Task: estimate the HSE06 hybrid DFT result for the As_O defect in zirconia (space group Pca21) (at the 4a Wyckoff position with 3 Zr + 1 O neighbours, average distance 2.23 Å).
Answer: nearest-neighbour As–Zr distance, charge state -1 2.43 Å and As off-site displacement, q = -1 0.66 Å